DD-r2SCAN gives a C interstitial in monoclinic HfO₂ (M_tot = 1 μ_B at q = -3, M_tot = 0 μ_B at q = -4, metastable state at q = -4) (remark: one charge is never the lowest (negative U); the same atoms are lower as another defect) a mass-weighted displacement ΔQ between the charge states (-3/-4) of 7.90 amu^½ Å and a largest displacement of an atom between the charge states (-3/-4) of 0.47 Å.

DFT-HSE06 predicts that a Re substitutional on Si in beta-Si₃N₄ (P6₃/m) (M_tot = 1 μ_B at q = -4, M_tot = 2 μ_B at q = -5, metastable state at q = -5) (remark: one charge is never the lowest (negative U); an unsure charge correction; one charge would lose its carrier to a band) has a mass-weighted displacement ΔQ between the charge states (-4/-5) of 4.14 amu^½ Å and a largest displacement of an atom between the charge states (-4/-5) of 0.53 Å.

DFT-HSE06 predicts that a Pt substitutional on Si in alpha-quartz SiO₂ (P3₂21) (total magnetic moment 1 μB for q = +1 and 2 μB for q = 0) (remark: the spin is unsure) has a mass-weighted displacement ΔQ between the charge states (+1/0) of 3.78 amu^½ Å and a largest displacement of an atom between the charge states (+1/0) of 0.32 Å.

DD-r2SCAN gives K on Ga's site in wurtzite GaN (P63mc) (net spin 2 μB at charge 0 and 1 μB at charge -1) (remark: the spin is unsure) a mass-weighted displacement ΔQ between the charge states (0/-1) of 2.16 amu^½ Å and a largest displacement of an atom between the charge states (0/-1) of 0.17 Å.

DD-r2SCAN predicts that a complex of a Cu interstitial and C on a lattice site in diamond cubic Si (Fd3̄m) (total magnetic moment 0 μB for q = +1 and 1 μB for q = 0) (remark: one charge is never the lowest (negative U); the pair isn't bound at some charges) has a mass-weighted displacement ΔQ between the charge states (+1/0) of 0.50 amu^½ Å and a largest displacement of an atom between the charge states (+1/0) of 0.04 Å.

DD-r2SCAN predicts that a native C interstitial in 4H-SiC (P6₃mc) (total magnetic moment 0 μB for q = +2 and 1 μB for q = +1) has a mass-weighted displacement ΔQ between the charge states (+2/+1) of 1.03 amu^½ Å and a largest displacement of an atom between the charge states (+2/+1) of 0.08 Å.